Calculated properties

1. tetragonal Rh2BaGe2 (I4/mmm): DFT-r2SCAN lattice constant a 4.184 Å, lattice constant c 12.222 Å
2. D011 NiAl3, cell edges c, a, b in order of increasing length: DFT-r2SCAN lattice constant a 6.583 Å, lattice constant b 7.308 Å, lattice constant c 4.768 Å; vs measured: a = 6.61 Å (ε, oP16, on the paper's own axes)